Formula & Symmetry & measured & Method & Remark & Result \\
\hline
La2PtCu & Pmc21 & - & DFT (r2SCAN) & - & enthalpy of formation -0.72 eV/atom \\
Au$_3$Zn$_2$ & Fdd2, no. 43 & - & DFT (r2SCAN) & - & colour parameter L* 87; color coordinate a* -1; b* value 1; CIELAB chroma 1 \\
La6RhGe2S14 & P1 & - & DFT (r2SCAN) & - & average volume per atom 23.6 Å³ per atom \\
Mg$_3$In$_{11}$ & Immm, no. 71 & - & DFT (r2SCAN) & - & first-neighbor distance r(In–In) 3.06 angstrom; shortest Mg–In distance 3.14 angstrom \\
Cu$_3$Ag$_2$Zn$_4$ & C2/m, no. 12 & - & DFT (r2SCAN) & - & ε′(633 nm) -12; imaginary permittivity ε″ at 633 nm 5.4 \\
Sc5Mg2Pd2Pt & P4/mbm & - & DFT (r2SCAN) & - & unscreened plasma energy of the conduction electrons 2.75 eV; unscreened plasma energy (minimum over polarisation directions) 2.44 eV; energy of the lowest plasmon mode 11.92 eV; plasmonic quality factor −ε$_1$/ε$_2$ at 633 nm 0.28; solar energy absorption of an opaque layer 40 %; daylight transmittance of a 10 nm film 29 % \\
C$_7$H$_6$CoN$_4$ & C2/c, no. 15 & - & r²SCAN+rVV10 & - & enthalpy of formation 0.05 eV/atom \\
Sc$_4$Ir$_2$Ga & R$\bar{3}$m, no. 166 & - & DFT (r2SCAN) & metallic, and in good metals electrons carry most of the heat & K/G 2.99; compressional wave velocity 4.69 km s⁻¹; shear-wave speed c$_s$ 2.25 km s⁻¹; average sound velocity 2.53 km s⁻¹; T$_D$ 282 K; minimum lattice thermal conductivity 0.72 W/m·K \\
Ba$_2$Pt$_3$O$_8$ & R$\bar{3}$m, no. 166 & - & r²SCAN with spin–orbit coupling & - & energy separation of the spin-split valence bands 0.00 meV; spin-splitting coefficient α$_{VB}$ 0.00 eV Å; conduction-band spin splitting Δ$_c$ 0.00 meV; linear spin-splitting coefficient of the conduction band 0.00 eV Å \\
SrAgSn$_4$ & P2$_1$/m, no. 11 & - & DFT (r2SCAN) & - & ε′(633 nm) -19; imaginary permittivity ε″ at 633 nm 21 \\
BaGaIrO$_6$ & P312, no. 149 & - & DFT (r2SCAN) & - & site-averaged Ir spin moment (incl. induced contributions) 1.81 Bohr magnetons \\
Hf6PdGe2 & P-62m & - & DFT (r2SCAN) & - & per-atom electron population of the occupied Ge(4p) states 3.1; DOS-weighted average of E − E$_F$ over occupied Ge 4p states -2.94 eV \\
Fe5Sn & P-3m1 & - & DFT (r2SCAN) & - & imaginary part of the dielectric constant due to interband transitions at 3 eV 14; imaginary part of the dielectric constant due to interband transitions at 5 eV 6.4 \\
Sc$_3$CoNi$_2$ & P4/mmm, no. 123 & - & DFT (r2SCAN) & - & C$_{abs}$/V of a small sphere in water (400–700 nm) 17 μm²/μm³; C$_{abs}$/V of a small sphere in water (700–1350 nm) 9.1 μm²/μm³ \\
LiInVCl6 & P-31c & - & r²SCAN+U & - & m*$_{DOS}$ (electrons) 1.1 mₑ; N$_c$ at 300 K 2.9e+19 cm⁻³; energy separation to the next conduction band of the same spin 0.13 eV; hole effective mass m$_p$* 13 mₑ; m$_h$* (DOS) 10 mₑ; valence-band effective DOS at 300 K 8.3e+20 cm⁻³ \\
Co$_3$InC & Pm$\bar{3}$m, no. 221 & - & DFT (r2SCAN) & - & shortest Co–C distance 1.91 angstrom; shortest Co–In distance 2.71 angstrom \\
La$_2$Mg$_4$FePt & Amm2, no. 38 & - & DFT (r2SCAN) & - & average Bader volume per La atom 27.1 Å³; average Bader volume per Mg atom 12.5 Å³; average Bader volume per Fe atom 41.6 Å³; average Bader volume per Pt atom 43.2 Å³ \\
La$_2$NiAu$_3$Sn$_4$ & P$\bar{4}$m2, no. 115 & - & DFT (r2SCAN) & - & imaginary part of the dielectric constant due to interband transitions at 0.5 eV 54; imaginary part of the dielectric constant due to interband transitions at 0.75 eV 28; imaginary part of the dielectric constant due to interband transitions at 1 eV 20; imaginary part of the dielectric constant due to interband transitions at 1.25 eV 27; imaginary part of the dielectric constant due to interband transitions at 1.5 eV 24; imaginary part of the dielectric constant due to interband transitions at 2 eV 18 \\
BaPdPtGa2 & P4/nmm & - & DFT (r2SCAN) & - & modulus of rigidity (G) 18.0 GPa; tensile modulus 50.6 GPa; Poisson's ratio ν 0.40; density ρ 9.12 g/cm3; bulk modulus 85.8 GPa; universal anisotropy index (5G_V/G$_R$ + K$_V$/K$_R$ − 6) 2.7 \\
Ta4CuGe & P4/mcc & - & DFT (r2SCAN) & - & enthalpy of formation -0.18 eV/atom \\
CaHfSb$_2$ & R3m, no. 160 & - & r²SCAN+rVV10 & - & imaginary part of the dielectric constant due to interband transitions at 3 eV 9.9; imaginary part of the dielectric constant due to interband transitions at 5 eV 8.7 \\
NbV$_2$Ga$_4$ & I4/mmm, no. 139 & - & DFT (r2SCAN) & - & average net Bader charge per Nb atom 0.88 e; average net Bader charge per V atom 0.74 e; average net Bader charge per Ga atom -0.59 e \\
Na$_2$Cu$_4$S$_3$ & C2/m, no. 12 & - & DFT (r2SCAN) & - & K/G 2.42; compressional wave velocity 4.40 km s⁻¹; shear-wave speed c$_s$ 2.27 km s⁻¹; average sound velocity 2.54 km s⁻¹; T$_D$ 298 K; minimum lattice thermal conductivity 0.77 W/m·K \\
MoCr$_2$Ge & Ama2, no. 40 & - & DFT (r2SCAN) & - & enthalpy of formation 0.00 eV/atom \\
AgMgF$_6$ & P$\bar{3}$1c, no. 163 & - & DFT (r2SCAN) & - & maximum sphere-projected spin moment 0.40 Bohr magnetons; average spin splitting in the highest 1 eV of occupied states 0.032 eV; mean spin splitting ⟨ΔE$_s$⟩ of the empty bands (lowest 1 eV) 0.020 eV \\
AlSBr & Pca2$_1$, no. 29 & - & r²SCAN+rVV10 & - & per-atom electron population of the occupied Al(3p) states 1.6; per-atom electron population of the occupied S(3p) states 4.7; centroid of the occupied S 3p PDOS (E$_{VBM}$ = 0) -2.67 eV; per-atom electron population of the occupied Br(4p) states 5.4; centroid of the occupied Br 4p PDOS (E$_{VBM}$ = 0) -1.19 eV \\
WRu$_3$ & Pmm2, no. 25 & - & DFT (r2SCAN) & - & intensity reflection coefficient at 450 nm 65 %; intensity reflection coefficient at 550 nm 65 %; intensity reflection coefficient at 633 nm 64 %; intensity reflection coefficient at 650 nm 64 % \\
GaNbF$_6$ & R$\bar{3}$, no. 148 & - & r²SCAN shifted to the HSE06 gap & - & direct-transition absorption onset at α = 1 × 10⁴ cm⁻¹ 4.26 eV; calculated offset of the absorption onset above the band gap 0.00 eV; direct-transition absorption onset at α = 10 × 10⁴ cm⁻¹ 4.38 eV; direct absorption coefficient at 589 nm 0.00 per μm; ideal solar cell efficiency for a 0.5 μm thick absorber with direct absorption only 0.0 % \\
PbMgMn$_2$Cl$_8$ & P2/m, no. 10 & - & r²SCAN+U+rVV10 & - & shortest Mg–Cl distance 2.48 angstrom; shortest Mn–Cl distance 2.54 angstrom; shortest Pb–Cl distance 2.83 angstrom \\
AgAlS2 & P3m1 & AgAlS2 (chalcopyrite, I-42d): density = 3.94 g/cm³ & DFT (r2SCAN) & - & modulus of rigidity (G) 33.1 GPa; tensile modulus 87.7 GPa; Poisson's ratio ν 0.33; density ρ 4.50 g/cm3; bulk modulus 83.4 GPa; universal anisotropy index (5G_V/G$_R$ + K$_V$/K$_R$ − 6) 1.1 \\
MnFe3Ir12 & P4/mmm & - & DFT (r2SCAN) & - & net magnetization 0.00 μB/atom \\
La3BiO7 & Cmcm & - & r²SCAN shifted to the HSE06 gap & - & direct-transition absorption onset at α = 1 × 10⁴ cm⁻¹ 3.27 eV; calculated offset of the absorption onset above the band gap 0.54 eV; direct-transition absorption onset at α = 10 × 10⁴ cm⁻¹ 3.64 eV; direct absorption coefficient at 589 nm 0.00 per μm; ideal solar cell efficiency for a 0.5 μm thick absorber with direct absorption only 2.3 % \\